Computed values

r2SCAN+rVV10 with HSE06 band edges gives the rhombohedral NaInSe2(10-14)/tetragonal SrHCl(001) heterojunction a valence band offset ΔEv (positive if lower in SrHCl) of 1.17 eV and a conduction band offset ΔEc (positive if lower in SrHCl) of -2.09 eV.
r2SCAN+rVV10 with HSE06 band edges gives the orthorhombic GeS(100)/cubic BeTe(110) heterojunction a valence band offset ΔEv (positive if lower in BeTe) of 0.411 eV and a conduction band offset ΔEc (positive if lower in BeTe) of -0.284 eV.
r2SCAN+rVV10 predicts that the rhombohedral B13C2(01-12)/orthorhombic CaZrO3(001) interface (remark: this method failed a lab check: work of separation) has a work of separation of 2.33 J/m^2.
r²SCAN predicts that monoclinic RbTaO3 (C2/m) has a smallest commensurate supercell area on 4H-SiC(0001) with strain ≤ 2% of 139 Å² and a misfit strain for the best simple match to 4H-SiC(0001) of 18.5 %.
r2SCAN+rVV10 with HSE06 band edges gives the orthorhombic SrY2O4(001)/orthorhombic BaMgF4(010) heterojunction a valence band offset ΔEv (positive if lower in BaMgF4) of 3.93 eV and a conduction band offset ΔEc (positive if lower in BaMgF4) of -0.238 eV.
r²SCAN predicts that MoZnAl2 (I-4m2) has a ΔEf of -0.30 eV atom⁻¹.
r2SCAN+rVV10 with HSE06 band edges gives the hexagonal InN(10-10)/orthorhombic Mg2PN3(100) heterojunction a valence band offset ΔEv (positive if lower in Mg2PN3) of -0.196 eV and a conduction band offset ΔEc (positive if lower in Mg2PN3) of -4.66 eV.
r2SCAN+rVV10 predicts that Pm-3m CsCl(110) on P63mc ZnO(11-20) has a work of separation of 0.475 J/m^2, a minimum interfacial distance of 2.45 Å and an interface dipole of -1.08 eV.
r2SCAN+rVV10 gives the trigonal Er2O2Se(0001)/cubic InP(110) interface a work of separation of 0.438 J/m^2, a minimum interfacial distance of 2.22 Å and an interface dipole of -0.454 eV.
r2SCAN with HSE06 band edges gives YSi on Ge(001) an electron injection barrier of 0.240 eV and a hole injection barrier of 0.412 eV.
r2SCAN+rVV10 predicts that the tetragonal Ti5Si4(101)/tetragonal Ba2ZrS4(001) interface, lattice match 2 has a minimum interfacial distance of 2.41 Å and an interface dipole of 2.03 eV.
r2SCAN+rVV10 gives the orthorhombic NiGe(011)/cubic Au(111) interface, lattice match 2 a work of separation of 2.08 J/m^2, a minimum interfacial distance of 2.44 Å and a contact potential Vc of -0.470 eV.